hexagonal Ge1 Pt1 Th1 in #186 by PBEsol -> energy of formation -1.11 eV/atom
orthorhombic Fe1 H1 O2 in #58 by PBE -> energy of formation -1.11 eV/atom; vs experimental value: Fe2O3(H2O) (phase not stated): formation enthalpy = -267.2 kcal/mol (298 K)
cubic F6 Ir1 Rb1 Tc1 in #216 by r²SCAN -> energy of formation -1.90 eV/atom
orthorhombic Na2 P1 Pt1 in #63 by r²SCAN -> energy of formation -0.61 eV/atom
rhombohedral As1 Cs1 F6 in #148 by HSE06 -> energy of formation -2.58 eV/atom
spinel ZnRh₂O₄ by PBE -> energy of formation -0.91 eV/atom
tetragonal Ag2 I1 Na1 S1 in #127 by r2SCAN+rVV10 -> energy of formation -0.57 eV/atom
trigonal Ni2 Si1 W1 in #156 by r²SCAN -> energy of formation -0.21 eV/atom
hexagonal Ge1 Hf1 Ir2 in #194 by PBE -> energy of formation -0.66 eV/atom
monoclinic Ac1 O6 Pa1 Ra2 in #12 by r²SCAN -> energy of formation -3.48 eV/atom
NiS2O7 in P21 by PBE -> energy of formation -1.11 eV/atom
rhombohedral Dy2 Si1 Te1 in #166 by PBEsol -> energy of formation -1.12 eV/atom
trigonal Br6 Li1 Rb2 Rh1 in #164 by r2SCAN+rVV10 -> energy of formation -1.40 eV/atom
orthorhombic B3 Cs1 O5 in #43 by r²SCAN -> energy of formation -2.56 eV/atom
orthorhombic Al1 Pt2 Sc1 in #62 by r²SCAN -> energy of formation -1.20 eV/atom
Fe3N2 in Pnma by r²SCAN -> energy of formation 0.12 eV/atom
TiSnF8 in Pmn21 by r2SCAN+rVV10 -> energy of formation -3.12 eV/atom
tetragonal Ge2 Ho1 Nb1 Ru4 in #141, spin-restricted by PBE -> energy of formation -0.42 eV/atom
orthorhombic Mn1 N2 Si1 in #33 by PBE -> energy of formation -0.68 eV/atom
cubic Al1 Cs2 I6 Li1 in #225 by r2SCAN+rVV10 -> energy of formation -1.28 eV/atom
triclinic Na2 O7 S2 in #1 by PBEsol -> energy of formation -1.68 eV/atom; vs experimental value: Na2 O7 S2 (P-1): formation enthalpy = -1925.1 kJ/mol (298 K)
monoclinic Mg1 O4 Sr1 Ti1 in #12 by r²SCAN -> energy of formation -3.25 eV/atom
tetragonal Cu1 F4 Rb1 in #140 by r²SCAN -> energy of formation -2.14 eV/atom
orthorhombic Ca1 Cr1 F5 Rb1 in #47 by r2SCAN+U+rVV10 -> energy of formation -3.28 eV/atom
monoclinic Fe1 Nd2 O5 in #5 by r2SCAN+U -> energy of formation -2.86 eV/atom
Lu2YPt2 in P4/mbm by r²SCAN -> energy of formation -1.13 eV/atom
orthorhombic Al1 Rb1 Sb2 in #33 by r2SCAN+rVV10 -> energy of formation -0.41 eV/atom
Rb2NaMnO4 in P21/m by r2SCAN+U -> energy of formation -1.82 eV/atom
cubic Be15 Hf6 Ni8 in #225 by r²SCAN -> energy of formation -0.42 eV/atom
rhombohedral O1 P1 Y1 Zn1 in #166 by PBE -> energy of formation -1.89 eV/atom
orthorhombic Li3 S4 Ta1 in #31 by HSE06 -> energy of formation -1.31 eV/atom
orthorhombic Cs1 F7 Sr1 Th1 in #44 by HSE06 -> energy of formation -3.88 eV/atom